Simulation summary

DFT-r2SCAN predicts that a (100)-oriented tetragonal TlBa₂PbTi₂Nb₂O₁₂ surface [P-4m2] has a specific surface energy of 1.04 J/m2.

r2SCAN+U predicts that tetragonal Pb₉Mn₃O₁₆ [P-4n2] has a mass density of 8.35 g/cm³ and an energy relative to competing phases of 29 meV/atom.

DFT-r2SCAN predicts that cubic CaY₆O₆N₂ [Fm-3m] has an optical transmission window width above the lowest-energy plasmon of 1.72 eV, a width of the photon-energy interval showing hyperbolic behaviour of 0.00 eV, a metric chroma (C*) of 71, a lightness index L* of 55, an a* value of 25 and a yellowness (b*) of 67.

r2SCAN, harmonic predicts that trigonal Ba₂Nb₃O₉ [P-3m1] has a minimum optical phonon frequency at q = 0 (r2SCAN, imaginary given as negative) of 117 cm⁻¹, a highest optical phonon frequency at the Gamma point calculated with r2SCAN without LO/TO splitting of 772 cm⁻¹, a r2SCAN frequency of the softest cell-doubling mode (imaginary shown as negative) of 79 cm⁻¹, a wavenumber of the largest imaginary mode at the r²SCAN level (written as negative, 0 if absent) of 0 cm⁻¹, a highest lattice vibrational frequency from the r2SCAN meta-GGA of 811 cm⁻¹ and an average phonon frequency (r2SCAN) of 320 cm⁻¹.

r2SCAN, for the best-conducting or the mean polarisation predicts that MgHfNi4 [F-43m] (remark: above a zero of ε1 at 0.32 eV that is too damped to count) has a lowest plasmon energy (best-conducting or mean polarization) of 8.69 eV.

Boltzmann equation in r2SCAN predicts that triclinic La₄Bi₂O₉ [P1] has a coherence fraction κC/(κP + κC) at 300 K from r2SCAN BTE calculations of 30.13 %, a κL,max/κL,min (r2SCAN, 300 K) of 1.5, a minimum over directions of the r2SCAN lattice thermal conductivity (LTC) at 300 K of 1.07 W/mK, a mean fractional phonon linewidth ⟨Γ/ω⟩ at T = 300 K from r²SCAN of 5.5 % and an orientation-averaged phonon thermal conductivity at 300 K from r²SCAN Boltzmann transport calculations of 1.29 W/mK.

DFT (LDA) gives a (10-12)-oriented hexagonal U₂Mo surface [P6/mmm] a vacuum work function of 4.06 eV.

r2SCAN, quasi-harmonic to first order predicts that rhombohedral MgZr(BO₃)₂ [R-3] has an average linear CTE at 300 K (r2SCAN) of 6.4 ×10⁻⁶ K⁻¹, a mean αL (r²SCAN, 300–1000 K) of 8.0 ×10⁻⁶ K⁻¹, a thermodynamic Gruneisen parameter γth at T = 300 K from the r2SCAN meta-GGA of 1.03 and an isochoric temperature derivative of pressure at 300 K from r2SCAN of 2.69 MPa/K.